Calculated properties

| formula | symmetry | method | remark | energy of mixing ΔE_mix (reference states: Cs2Pb2Cl5Br and Cs2Pb2I5Br, both in space group Amm2) [meV/atom] |
|---|---|---|---|---|
| Cs2Pb2I3Cl2Br | Amm2, no. 38 | HSE06 hybrid DFT | doubtful: it includes the strain energy of another functional's geometry | 7.835 |
| Cs2Pb2I2Cl3Br | Amm2, no. 38 | BEEF-vdW | doubtful: the cell and its end members may not have kept one structure | 5.979 |